We ran r2SCAN+rVV10 on SiH2Br2 adsorbed on hydroxylated α-Al2O3(0001), with 15.3 bridging OH per nm² (coverage 0.73 per nm², intact) (remark: not checked against measurements) and found that its adsorption energy, negative when adsorption is favourable is -0.70 eV. We ran rev-vdW-DF2 on N2_ads on iridium (211) (remark: this method missed its lab check) and found that its surface binding energy of the adsorbate, Eb (negative if bound) is -0.99 eV and its formation energy referenced to gas-phase NH3 and H2 is 0.70 eV. When aniline adsorbed on β-Si3N4(0001) with 6.0 OH and 6.0 NH per nm² (coverage 0.67 per nm², intact) is calculated with RPBE-D3//r2SCAN+rVV10 (remark: not checked against measurements; the surface is metastable, as it has a lower form), the adsorption energy, negative when adsorption is favourable is -0.72 eV. We ran RPBE-D3//r2SCAN+rVV10 on EtCOOH adsorbed on hydroxylated monoclinic HfO2(-111), with 2.3 terminal OH and 2.3 bridging OH per nm² (not dissociated, surface concentration 0.76E14 cm-2) (remark: not checked against measurements; at best metastable, as a reacted form is lower in r2SCAN+rVV10) and found that its adsorption energy, negative when adsorption is favourable is -1.32 eV. We ran rev-vdW-DF2 on O2 adsorbed on Ru(0001) with a precoverage of 2.9 C2H5 nm⁻² (slab area 1.02 × 10⁻¹⁴ cm² per cell) (remark: this method missed its lab check on clean surfaces; an adsorbed state may be short-lived; it may split as it lands; the search may have missed a lower arrangement of the layer) and found that its surface binding energy of the adsorbate, Eb (negative if bound) is -2.25 eV. We ran rev-vdW-DF2 on CH3 adsorbed on Al/Sc-terminated Al3Sc(111) (remark: this method missed its lab check) and found that its surface binding energy of the adsorbate, Eb (negative if bound) is -2.17 eV and its formation energy referenced to gas-phase CH4 and H2 is 0.29 eV. We ran optB88-vdW//rev-vdW-DF2 on H2 on Cp-precovered Mo(110) (1.7 Cp/nm²) (slab area 1.75 × 10⁻¹⁴ cm² per cell) (remark: the same calculation in rev-vdW-DF2 missed its lab check on clean surfaces) and found that its surface binding energy of the adsorbate, Eb (negative if bound) is -0.33 eV. When AlMe2Cl adsorbed on amorphous SiO2 with 4.1 F per nm² (not dissociated, surface concentration 0.69E14 cm-2) is calculated with r2SCAN+rVV10 (remark: not checked against measurements; one small patch, and a learned potential made the glass; counts from the monomer, though the vapour can be largely dimers; the surface is metastable, as it has a lower form; at best metastable, as a reacted form is lower in r2SCAN+rVV10), the adsorption energy, negative when adsorption is favourable is -0.71 eV. We ran HSE06-D3//r2SCAN+rVV10 on SiMeCl3 adsorbed on hydroxylated anatase TiO2(001), with 4.7 terminal OH per nm² (not dissociated, surface concentration 0.78E14 cm-2) (remark: not checked against measurements; the real surface's reconstruction is left out) and found that its adsorption energy, negative when adsorption is favourable is -0.90 eV. When H2O2 adsorbed on bare amorphous InGaZnO4 (coverage 0.86 per nm², intact) is calculated with ωB97M-V//r2SCAN+rVV10 (remark: not checked against measurements; one small patch, and a learned potential made the glass; at best metastable, as a reacted form is lower in r2SCAN+rVV10), the adsorption energy, negative when adsorption is favourable is -1.38 eV. When O3 adsorbed on diamond(100)-(2×1), with one H on each dimer atom (coverage 0.99 per nm², intact) is calculated with rev-vdW-DF2//r2SCAN+rVV10 (remark: not checked against measurements; the gap nearly closes, so it's sensitive to the cell and method), the adsorption energy, negative when adsorption is favourable is -0.41 eV. When GeCl4 adsorbed on the clean, buckled-dimer Ge(100)-p(2×2) surface (not dissociated, surface concentration 0.78E14 cm-2) is calculated with rev-vdW-DF2//r2SCAN+rVV10 (remark: the same calculation in r2SCAN+rVV10 missed its lab check; at best metastable, as a reacted form is lower in r2SCAN+rVV10), the adsorption energy, negative when adsorption is favourable is -0.43 eV. We ran RPBE-D3//r2SCAN+rVV10 on ZnMe2 adsorbed on bare β-Ga2O3(010) (not dissociated, surface concentration 0.73E14 cm-2) (remark: not checked against measurements; the surface is metastable, as it has a lower form; at best metastable, as a reacted form is lower in r2SCAN+rVV10) and found that its adsorption energy, negative when adsorption is favourable is -1.28 eV. When Si2H6 adsorbed on the clean, buckled-dimer Si(100)-p(2×2) surface (not dissociated, surface concentration 0.85E14 cm-2) is calculated with r2SCAN+rVV10 (remark: this method missed its lab check; at best metastable, as a reacted form is lower in r2SCAN+rVV10), the adsorption energy, negative when adsorption is favourable is -0.63 eV. When CH3C(NH)NH2_ads on cobalt (0001) is calculated with rev-vdW-DF2 (remark: this method missed its lab check), the surface binding energy of the adsorbate, Eb (negative if bound) is -1.53 eV and the formation energy relative to CH4(g), NH3(g) and H2(g) is 1.27 eV. When clean Si-Co-Si trilayer-terminated CoSi2(111) with adsorbed O2 (not dissociated, surface concentration 0.91E14 cm-2) is calculated with RPBE (remark: not checked against measurements; at best metastable, as a reacted form is lower in r2SCAN+rVV10; a bond of the surface opens), the adsorption energy, negative when adsorption is favourable is -1.67 eV. We ran ωB97M-V//r2SCAN+rVV10 on CHF3 adsorbed on a free monolayer of h-BN (coverage 0.74 per nm², intact) (remark: not checked against measurements) and found that its adsorption energy, negative when adsorption is favourable is -0.22 eV. When CO* on Ni/Si-terminated NiSi(111) is calculated with RPBE//rev-vdW-DF2 (remark: the same calculation in rev-vdW-DF2 missed its lab check), the surface binding energy of the adsorbate, Eb (negative if bound) is -0.68 eV and the formation energy relative to CH4(g), H2O(g) and H2(g) is 2.04 eV. When RuCpEt(CO)2 adsorbed on bare Cu2O(111) (coverage 0.81 per nm², intact) is calculated with ωB97M-V//r2SCAN+rVV10 (remark: not checked against measurements; the surface is metastable, as it has a lower form), the adsorption energy, negative when adsorption is favourable is -1.21 eV. When CH3C(CH2)CH3 adsorbed on Si-terminated tetragonal MoSi2(112) is calculated with RPBE//rev-vdW-DF2 (remark: the same calculation in rev-vdW-DF2 missed its lab check), the surface binding energy of the adsorbate, Eb (negative if bound) is -0.23 eV and the formation energy referenced to gas-phase CH4 and H2 is 3.45 eV. We ran rev-vdW-DF2 on atomic F adsorbed on Si/Ti-terminated C54-TiSi2(131) (axes a < b < c) (remark: this method missed its lab check) and found that its surface binding energy of the adsorbate, Eb (negative if bound) is -5.89 eV and its formation energy referenced to gas-phase HF and H2 is -2.00 eV. When CH3Cl adsorbed on W(110) is calculated with r2SCAN+rVV10//rev-vdW-DF2 (remark: the same calculation in rev-vdW-DF2 missed its lab check), the surface binding energy of the adsorbate, Eb (negative if bound) is -0.77 eV and the formation energy relative to CH4(g), HCl(g) and H2(g) is 0.17 eV. When MoCl5 on Mo/N-terminated β-Mo2N(001) is calculated with RPBE//rev-vdW-DF2 (remark: the same calculation in rev-vdW-DF2 missed its lab check), the surface binding energy of the adsorbate, Eb (negative if bound) is -4.72 eV and the ΔEf (vs. Mo(s), HCl(g), H2(g)) is -5.21 eV. When GaEt3 adsorbed on Si0.5Ge0.5(100)-(2×1), with one Cl on each dimer atom (not dissociated, surface concentration 0.82E14 cm-2) is calculated with RPBE-D3//r2SCAN+rVV10 (remark: not checked against measurements; one random arrangement of the alloy; at best metastable, as a reacted form is lower in r2SCAN+rVV10), the adsorption energy, negative when adsorption is favourable is -0.46 eV. We ran RPBE-D3//r2SCAN+rVV10 on WF6 on GaN(0001) where each top Ga atom carries either NH2 (three in four) or NH3 (one in four) (not dissociated, surface concentration 0.95E14 cm-2) (remark: not checked against measurements; the gap nearly closes, so it's sensitive to the cell and method; the slab has an unscreened polarization field) and found that its adsorption energy, negative when adsorption is favourable is -0.30 eV. When EtSH adsorbed on 4H-SiC(0001), with one H on each top Si atom (not dissociated, surface concentration 1.02E14 cm-2) is calculated with HSE06-D3//r2SCAN+rVV10 (remark: not checked against measurements), the adsorption energy, negative when adsorption is favourable is -0.35 eV. We ran RPBE//rev-vdW-DF2 on Al(CH3)2I(ads) on Al3Ti(110) with Al termination (remark: the same calculation in rev-vdW-DF2 missed its lab check; an adsorbate has partly split; some starts fell apart, so it may be short-lived) and found that its surface binding energy of the adsorbate, Eb (negative if bound) is -0.38 eV and its reaction energy to form it from solid aluminum and gaseous CH4, HI and H2 is -0.04 eV. When C2H2 adsorbed on Rh(111) precovered with 15.9 Zn per nm² (1.01 nm² cell) is calculated with RPBE//rev-vdW-DF2 (remark: the same calculation in rev-vdW-DF2 missed its lab check on clean surfaces), the surface binding energy of the adsorbate, Eb (negative if bound) is 0.04 eV and the shift in adsorption energy vs. the clean surface (positive if weaker) is 2.14 eV. We ran r2SCAN+rVV10 on SiPh(OMe)3 adsorbed on TiN(111), with a full layer of NH in the places of the next N (not dissociated, surface concentration 0.68E14 cm-2) (remark: not checked against measurements; an idealized termination) and found that its adsorption energy, negative when adsorption is favourable is -0.88 eV.